Simulation summary

At the r²SCAN+rVV10 level, NaCa2BiCl8 in P2/m shows a volume of 27.5 Å³/atom.
At the r²SCAN+rVV10 level, C30H16CuN6O2 in P-1 shows a volume of 10.1 Å³/atom.
At the DFT (r2SCAN) level, Au5 Pd1 Y6 in #65 shows a volume of 22.8 Å³/atom.
At the DFT (r2SCAN) level, Ag1 Au4 Pd2 Pt1 in #123 shows a volume of 16.5 Å³/atom.
At the DFT (r2SCAN) level, Ce3 O8 Th1 in #221 shows a volume of 13.7 Å³/atom.
At the DFT (r2SCAN) level, V6CP2 in C2/m shows a volume of 11.9 Å³/atom.
At the DFT (r2SCAN) level, Co4 Hf1 Sn1 in #216 shows a volume of 13.7 Å³/atom.
According to DFT (r2SCAN), Al1 Hf1 Ni1 Pd1 in #186 has a volume of 15.6 Å³/atom.